{"formula": "threefold-coordinated Ge atom bonded to two Ge and one O, close to the Al2O3/Ge(001) interface", "case": "0.9 Å into the Ge from interface 1, the upper (001) face of Ge against Al2O3, total charge 0, reaction: Ge• + HCl → Ge-Cl + H", "xc": "r2SCAN+rVV10", "remark": "one path at one site in one model; the released atom ends up bonded, not free; not checked against measurements", "initial-state energy relative to the isolated neutral dangling bond and gas-phase HCl [eV]": 0.10, "apparent activation energy relative to the separated neutral dangling bond and gas-phase HCl [eV]": 0.35}
{"formula": "•Si≡O3 defect near the interface of SiO2 on Si-strained Si0.75Ge0.25(110)", "case": "4.3 Å into the amorphous SiO2 from interface 2, total charge 0, reaction: Si• + HCl → Si-Cl + H", "xc": "RPBE", "remark": "one path at one site in one model; an end point may not be fully relaxed; not checked against measurements", "initial-state energy relative to the isolated neutral dangling bond and gas-phase HCl [eV]": 1.48, "final-state energy relative to the isolated neutral dangling bond and gas-phase HCl [eV]": 0.73, "reaction energy at infinite separation of reactants and products [eV]": 0.53}